First-principles data

Calculations on HgMgNF (space group P3m1, no. 156) with PBEsol (remark: without LO-TO splitting) yield a highest zone-center phonon frequency of 578 cm⁻¹.
With PBEsol, we obtain for Ge2STe (space group P4/mmm, no. 123) a volume of 22.7 Å³ per atom.
With HSE06@PBE, we obtain for HfAl2SrO6 (space group Imm2, no. 44) (at 3 GPa) a calculated band gap of 5.93 eV.
Calculations on Ti4HfSe10 (space group P-3m1, no. 164) with LDA (VWN) yield a density of states within about 0.4 eV of the Fermi level of 0.314 states/eV per atom.
Calculations on Mg2AsH (space group P4/mmm, no. 123) with PBEsol yield a volume of 16.1 Å³ per atom.
Calculations on NiMnCs2I6 (space group P-3m1, no. 164) (ε = -3.6% along [1-100], all other strain components zero) with PBE (remark: doubtful) yield a hole mass (harmonic mean over directions) of 1.511 m_e.
With PBE, we obtain for WMoO6 (space group P4/n) a formation energy of -2.06 eV per atom.
Calculations on Co4Fe (space group I4/mmm, no. 139) with PBEsol yield a lattice constant a of 2.452 Å, a lattice constant c of 17.54 Å, a density of 9.182 g/cm³, a mean distance to the nearest neighbour of 2.425 Å, a shortest distance from Co to its first shell of neighbours of 2.419 Å and a longest distance from Co to its first shell of neighbours of 2.511 Å.
With PBEsol, we obtain for Ta4VCr2N7 (space group C2/m) (remark: doubtful) a density of states within about 0.4 eV of the Fermi level of 0.491 states/eV per atom, a spin polarisation near the Fermi level of -1.07 % and a largest spin moment on one atom of 1.734 μB.
With PBE, we obtain for a two-dimensional structure of tin selenide (SnSe) (biaxial in-plane strain ε = +0.75%) a mean distance to the nearest neighbour of 2.720 Å, a height between the outermost atoms of 2.745 Å, a shortest distance from Sn to its first shell of neighbours of 2.720 Å and a longest distance from Sn to its first shell of neighbours of 3.285 Å.
With PBEsol, we obtain for MnCdSe2 (space group C2/m, no. 12) (+0.5% (010) biaxial strain) a longest distance from Se to its first shell of neighbours of 2.841 Å and a strain normal to the (010) plane of -0.536 %.
With PBEsol, we obtain for VGaC2 (space group Cm, no. 8) a shortest distance from Ga to its first shell of neighbours of 1.997 Å and a longest distance from Ga to its first shell of neighbours of 2.081 Å.
Calculations on SnTaPb2O6 (space group P4/mmm, no. 123) with LDA yield a density of states within about 0.2 eV of the Fermi level of 0.353 states/eV per atom.
With PBE, we obtain for Bi2Cd2O7 (space group C2/m, no. 12) a lowest optical phonon at the zone centre (negative if imaginary) of -92.91 cm⁻¹.
With HSE06@PBE, we obtain for ZrSi5N8 (space group F-43m, no. 216) a calculated band gap of 4.49 eV.
Calculations on NbNaSe2 (space group P6_3/mmc, no. 194) with PBE yield a shear modulus (Hill average) of 38.24 GPa, a Young's modulus (Hill average) of 95.12 GPa, an elastic constant C11 of 127.9 GPa, an elastic constant C12 of 39.01 GPa and an elastic constant C13 of 31.87 GPa.
When unstrained Ga2La (P6/mmm) is measured, the band gap is 0 eV (a metal, no gap). Calculations on Ga2La (space group P6/mmm, no. 191) (under biaxial strain of +1.5% in the (0001) plane, other dimensions fixed) with PBEsol yield a calculated band gap of 0.00 eV.
With PBE+D3(BJ), we obtain for Al2TeSe (space group R3m, no. 160) a volume of 27.4 Å³ per atom.
With PBE+D3(BJ), we obtain for Hf4S7Se (space group P3m1, no. 156) (-1.5% (0001) biaxial strain) an energy relative to the unstrained cell of 5.196 meV/atom and a mean in-plane stress, positive in tension of -2.586 GPa.
Calculations on RuNbO4 (space group Cmmm, no. 65) (+1% (010) biaxial strain) with r²SCAN yield a volume of 11.4 Å³ per atom.
With LDA, we obtain for a two-dimensional structure of MoZrHfSe6 (remark: doubtful: it includes the strain energy of another functional's geometry) a formation energy of -0.89 eV per atom.
With r2SCAN+D3(BJ)-ATM, we obtain for 2H-tungsten diselenide (-1.2% (0001) biaxial strain) an energy relative to the unstrained cell of 4.569 meV/atom and a mean in-plane stress, positive in tension of -2.987 GPa.
Calculations on B2 WTa with LDA yield a formation energy of -0.12 eV per atom.
With SevenNet-l3i5 (machine-learned potential), we obtain for Pt3PdZn4 (space group Pmm2) (+2.25% biaxial strain in the (001) plane) a volume of 15.0 Å³ per atom.